First-principles data

Compound  Symmetry  Case  Theory  Surface formation energy [J/m²]
MgCdO2 (magnesium cadmium oxide)  Pmmn, no. 59  (0 1 0) slab, 4.5 Å thick  DFT (PBEsol)  0.75